DFT results

compound, system, method, result
transition state of the gas-phase reaction HfCp2Cl2 + HOSiH2OSiH2OH → Hf(OSiH2OSiH2OH)Cp2Cl + HCl, singlet path; second reactant: a molecular model of a pair of neighbouring silanols; surface modeled: silica, ωB97X-D3(BJ), H-Cl distance (forming bond) 1.80 Å; H-Cl Mayer bond order (forming bond) 0.30
product complex of the gas-phase reaction SiCl3(CH2CH2CH3) + Si(OH)(NH2)3 → Si(NH2)3(OSiCl2(CH2CH2CH3)) + HCl, singlet; second reactant: a molecular model of a silanol on nitride; surface modeled: silicon nitride, ωB97X-D3(BJ), H-Cl distance (bond that the reaction forms) 1.37 Å; H-Cl Mayer bond order (bond that the reaction forms) 0.81
initial complex formed between NbCl5 and H2O2 in the gas phase before protolytic cleavage to Nb(OOH)Cl4 and HCl, multiplicity: singlet, ωB97X-D3(BJ), H-Cl distance (bond that the reaction forms) 2.28 Å; H-Cl Mayer bond order (bond that the reaction forms) 0.07
transition state of the gas-phase protolysis WOCl4 + (CH3)2NNH2 → WO(CH3N(CH3)NH)Cl3 + HCl, singlet pathway, ωB97X-D3(BJ), H-Cl distance (forming bond) 1.47 Å; H-Cl Mayer bond order (forming bond) 0.64
gas-phase reaction MoOCl4 + Si(OH)2(OSiH3)2 → MoO(OSi(OH)(OSiH3)2)Cl3 + HCl, second reactant: a molecular model of a geminal silanol; surface modeled: silica, ωB97X-D3(BJ), H-Cl distance (new bond in the second product) 1.28 Å; H-Cl Mayer bond order (new bond in the second product) 0.99
TS of the protolysis WOCl4(g) + HCOOH(g) → WO(HCOO)Cl3(g) + HCl(g), singlet pathway, ωB97X-D3(BJ), H-Cl distance (forming bond) 1.29 Å; H-Cl Mayer bond order (forming bond) 0.96
gas-phase silylation TS for WCl5 + SiH4 → W(SiH3)Cl4 + HCl, along the doublet reaction coordinate, ωB97X-D3(BJ), H-Cl distance (forming bond) 1.44 Å; H-Cl Mayer bond order (forming bond) 0.56
proton-transfer transition state of the gas-phase ligand exchange TiCl4 + (CH3)3CNH2 → Ti((CH3)3CNH)Cl3 + HCl, singlet pathway, ωB97X-D3(BJ), H-Cl distance (forming bond) 1.45 Å; H-Cl Mayer bond order (forming bond) 0.67
reactant complex of the gas-phase reaction HfCpCl3 + Si(OOH)(OSiH3)3 → Hf(OOSi(OSiH3)3)CpCl2 + HCl, singlet; second reactant: a molecular model of a hydroperoxide; surface modeled: silica, ωB97X-D3(BJ), H-Cl distance (bond that the reaction forms) 2.14 Å; H-Cl Mayer bond order (bond that the reaction forms) 0.11